First-principles data

crystal  space group  method  result
Zn2SnGeN4  Pc  HSE06  calculated bandgap 2.23 eV
As₂TeS₂  C2/m  HSE06  calculated bandgap 1.44 eV
Sr₃Ga₃N₅  P1̄  r²SCAN  r2SCAN phonon thermal conductivity κph in the direction of best heat conduction at 300 K 4.33 W/m-K
CrVO₃  R3c  r²SCAN+U  average volume per atom 9.9 Å³ per atom